DFT-HSE06 predicts that TaPt2Al2Ge (I4/mmm) has a near-Fermi-level density of states (DOS, window half-width ≈ 0.4 eV) of 0.310 states/eV per atom. AM05 gives Pd₄Mg₃Al (P4/mmm, tetragonal) (P4/mmm site ordering, fraction of unlike pairs = 33%) a near-Fermi-level density of states (DOS, window half-width ≈ 0.4 eV) of 0.364 states/eV per atom. LDA (VWN) predicts that Bi₅SiS₅ (C2/m, monoclinic) has a near-Fermi-level density of states (DOS, window half-width ≈ 0.4 eV) of 0.373 states/eV per atom. DFT-PBEsol gives Nb5Si3 (I4/mcm) (+1.5% uniaxial strain along [100]) a near-Fermi-level density of states (DOS, window half-width ≈ 0.4 eV) of 0.435 states/eV per atom, a ΔE vs. the undeformed cell of 3.740 meV/atom and an axial stress under uniaxial loading (tensile positive) of 4.991 GPa. TM predicts that W₂Ir₆SiGe₃ (I4mm, tetragonal) has a near-Fermi-level density of states (DOS, window half-width ≈ 0.4 eV) of 0.507 states/eV per atom. DFT-r2SCAN gives WCr₂PtN (P4/mmm, tetragonal) a near-Fermi-level density of states (DOS, window half-width ≈ 0.4 eV) of 0.729 states/eV per atom, a Hill-averaged shear modulus GH of 131.2 GPa, a VRH Young's modulus of 332.3 GPa, a maximum atom-resolved spin moment of 2.135 Bohr magnetons, a VRH Poisson's ratio of 0.267 and a polycrystalline longitudinal sound velocity of 5.602 km/s. DFT-PBEsol gives Ta6O (C2/m) a near-Fermi-level density of states (DOS, window half-width ≈ 0.4 eV) of 0.653 states/eV per atom, a Hill-averaged shear modulus GH of 95.22 GPa, a VRH Young's modulus of 249.8 GPa, a VRH Poisson's ratio of 0.312, a polycrystalline longitudinal sound velocity of 4.625 km/s and a transverse wave speed cT in a polycrystalline solid of 2.419 km/s. DFT-PBEsol gives CeY₃Rh₄P₄ (C2, monoclinic) (+1% (001) biaxial strain) (remark: doubtful: the average over energy may be far from the value at the Fermi level itself, and can even change the other way) a near-Fermi-level density of states (DOS, window half-width ≈ 0.4 eV) of 0.939 states/eV per atom. DFT-PBEsol predicts that Ca2V3O8 (C2/m) (-0.75% biaxial strain in the (001) plane) has a near-Fermi-level density of states (DOS, window half-width ≈ 0.4 eV) of 0.507 states/eV per atom, a spin polarisation near the Fermi level of 70.71 %, a maximum atom-resolved spin moment of 0.851 Bohr magnetons, a ΔE vs. the undeformed cell of 1.984 meV/atom and an average in-plane normal stress (+ tensile, − compressive) of -0.893 GPa. r²SCAN+SOC predicts that Li2CaY3S6 (C2/m) has a near-Fermi-level density of states (DOS, window half-width ≈ 0.4 eV) of 0.227 states/eV per atom. WC predicts that HfAlNbN3 (P-3m1) (P-3m1 order with 33% unlike pairs) has a near-Fermi-level density of states (DOS, window half-width ≈ 0.4 eV) of 0.256 states/eV per atom. DFT-r2SCAN gives Ta₃FePt (Cmme, orthorhombic) a near-Fermi-level density of states (DOS, window half-width ≈ 0.4 eV) of 0.823 states/eV per atom, a spin polarisation near the Fermi level of -16.28 % and a maximum atom-resolved spin moment of 2.655 Bohr magnetons. AM05 predicts that Co₇AuIn₄ (P6̄m2, hexagonal) has a near-Fermi-level density of states (DOS, window half-width ≈ 0.4 eV) of 1.420 states/eV per atom, a spin polarisation near the Fermi level of -73.72 % and a maximum atom-resolved spin moment of 1.714 Bohr magnetons. DFT-PBEsol gives Hg₃Sn₃Se₄Te₂ (C2/m, monoclinic) (keeping the Pb₃Sn₃Se₄Te₂ lattice) a near-Fermi-level density of states (DOS, window half-width ≈ 0.4 eV) of 0.338 states/eV per atom. DFT-PBEsol predicts that In6AlP3As4 (R3m) (at 3 GPa) has a near-Fermi-level density of states (DOS, window half-width ≈ 0.4 eV) of 0.419 states/eV per atom. rev-vdW-DF2 gives NbW₃S₇Se (P3m1, trigonal) (under an applied pressure of 1 GPa) a near-Fermi-level density of states (DOS, window half-width ≈ 0.4 eV) of 0.218 states/eV per atom. r²SCAN+SOC gives Zr₂TiPt₄Si₄ (Immm, orthorhombic) (+1.2% axial strain in the [010] direction) a near-Fermi-level density of states (DOS, window half-width ≈ 0.4 eV) of 0.347 states/eV per atom. HSE12+SOC gives Ta₅Nb₃N₆ (C2/m, monoclinic) a near-Fermi-level density of states (DOS, window half-width ≈ 0.4 eV) of 0.243 states/eV per atom. DFT-r2SCAN predicts that Pt₂NiSn (P4/mmm, tetragonal) (remark: doubtful: the average over energy may be far from the value at the Fermi level itself, and can even change the other way) has a near-Fermi-level density of states (DOS, window half-width ≈ 0.4 eV) of 0.488 states/eV per atom. HLE17 predicts that Mg₄Sc₆HfZr (I4/mmm, tetragonal) (-1% (001) biaxial strain) has a near-Fermi-level density of states (DOS, window half-width ≈ 0.4 eV) of 1.256 states/eV per atom. DFT (LDA) predicts that Lu (P63/mmc) has a near-Fermi-level density of states (DOS, window half-width ≈ 0.4 eV) of 1.417 states/eV per atom. DFT (LDA) predicts that Pt₅CoCu₄Bi₂ (Cm, monoclinic) has a near-Fermi-level density of states (DOS, window half-width ≈ 0.4 eV) of 0.649 states/eV per atom, a spin polarisation near the Fermi level of -37.96 % and a maximum atom-resolved spin moment of 1.604 Bohr magnetons. TM predicts that orthorhombic lanthanum titanium trioxide (Pnma, orthorhombic) (+1.6% axial strain in the [001] direction) has a near-Fermi-level density of states (DOS, window half-width ≈ 0.4 eV) of 0.492 states/eV per atom. DFT-HSE06 predicts that LuScSe₂ (P3̄m1, trigonal) has a near-Fermi-level density of states (DOS, window half-width ≈ 0.4 eV) of 0.303 states/eV per atom. TPSS gives Ta₂IrAl₃ (P6₃/mmc, hexagonal) (under an applied pressure of 4 GPa) a near-Fermi-level density of states (DOS, window half-width ≈ 0.4 eV) of 0.511 states/eV per atom. DFT-r2SCAN predicts that CrRhPtPd (P4mm) (-3% biaxial strain in the (100) plane) has a near-Fermi-level density of states (DOS, window half-width ≈ 0.4 eV) of 0.818 states/eV per atom, a maximum atom-resolved spin moment of 2.656 Bohr magnetons, a ΔE vs. the undeformed cell of 37.30 meV/atom and an average in-plane normal stress (+ tensile, − compressive) of -14.41 GPa. DFT-HSE06 predicts that Mn₄Bi₃ (C2/m, monoclinic) has a near-Fermi-level density of states (DOS, window half-width ≈ 0.4 eV) of 0.324 states/eV per atom, a spin polarisation near the Fermi level of -1.50 % and a maximum atom-resolved spin moment of 4.259 Bohr magnetons. rev-vdW-DF2 predicts that CuSn₂O₃ (P4mm, tetragonal) (uniaxial strain ∥ [110]: +1.5%, transverse dimensions constant) has a near-Fermi-level density of states (DOS, window half-width ≈ 0.4 eV) of 0.315 states/eV per atom, a ΔE vs. the undeformed cell of 1.724 meV/atom and an axial stress under uniaxial loading (tensile positive) of 2.615 GPa. AM05 gives Mn₂CuAl₅ (Amm2, orthorhombic) a near-Fermi-level density of states (DOS, window half-width ≈ 0.4 eV) of 0.483 states/eV per atom, a spin polarisation near the Fermi level of -15.05 % and a maximum atom-resolved spin moment of 2.264 Bohr magnetons. DFT-PBEsol predicts that CoAu₃In₂ (Cm, monoclinic) has a near-Fermi-level density of states (DOS, window half-width ≈ 0.4 eV) of 0.540 states/eV per atom, a spin polarisation near the Fermi level of -27.07 % and a maximum atom-resolved spin moment of 1.422 Bohr magnetons. DFT-HSE06 predicts that Co3Pd2 (R-3m) (no spin) has a near-Fermi-level density of states (DOS, window half-width ≈ 0.4 eV) of 1.018 states/eV per atom. r²SCAN+rVV10 gives C₁₈H₁₀F₂N₂O₄ (P1̄, triclinic) a near-Fermi-level density of states (DOS, window half-width ≈ 0.4 eV) of 0.084 states/eV per atom.